In₂SbBi [R3m], point defect Sb_Bi⁰, biaxial ε∥ = +0.8% in (0001) ({111} in cubic indices), 28 atoms/cell, μi from the pure elements | PBE (remark: doubtful: it includes the strain energy of another functional's geometry) | formation energy -0.4 eV
Si5C [P-6m2], neutral Si vacancy (site 4 of 5), 36-atom cell, Si-rich | r2SCAN | formation energy 2.2 eV
NbSeTe [Cm], point defect Se_Te⁰ (site 1 of 3), 27-atom supercell, elemental reference states | PET-MAD-S 1.6 (machine-learned potential) (remark: doubtful: it includes the strain energy of another functional's geometry) | formation energy -0.9 eV
Al₄As₂PSb [Pm], point defect V_As⁰ (site 1 of 2), 32-atom supercell, elemental reference states | MACE-MPA-0 (machine-learned potential) | formation energy 3.1 eV
Cu2GaBSe4 [I-4], neutral O interstitial, 32-atom cell, from the pure elements | PBE (remark: doubtful: it includes the strain energy of another functional's geometry) | formation energy -0.8 eV
spinel CdIn₂O₄, point defect V_Cd⁰, 28-atom supercell, elemental reference states | MACE-MPA-0 (machine-learned potential) | formation energy 4.7 eV
MgZn₃F₈ [Immm], point defect V_F⁰ (site 1 of 3), 36-atom supercell, elemental reference states | PBEsol (remark: doubtful) | formation energy 5.6 eV
Cd7HgSe6Te2 [Amm2], neutral Se vacancy (site 4 of 4), 32-atom cell, from the pure elements | r2SCAN+D3(BJ)-ATM (remark: doubtful: it includes the strain energy of another functional's geometry) | formation energy 2.9 eV